Computed values

RPBE gives the B1 Co18 Ge17 (010) surface (Cm) (remark: on the Ge11B side of (010), O next to B, H to Ge) a dissociation barrier of adsorbed H$_{2}$O (RPBE) of 0.10 eV, a H$_{2}$O dissociation TS energy (RPBE) of -0.30 eV and an E$_{ads}$(dissociated H$_{2}$O, adjacent fragments, RPBE) of -1.40 eV.